Computed values

| Crystal | Symmetry | Case | Functional | Calculated smallest valence-to-conduction band gap at the same k-point [eV] | observed |
|---|---|---|---|---|---|
| ScInN2 | Pmn21 | - | B3PW91 | 2.922 | - |
| Mg2Zn2SeTe3 | Fmm2 | -1% uniaxial strain along [100] | HSE06@PBE | 2.276 | - |
| OsP2 | Pnnm | on the lattice of OsAs2 | HSE | 1.505 | - |
| rhombohedral Bi2Se3 | R-3m | - | TASK | 0.925 | band gap = 0.27 eV (tetradymite, 298 K) |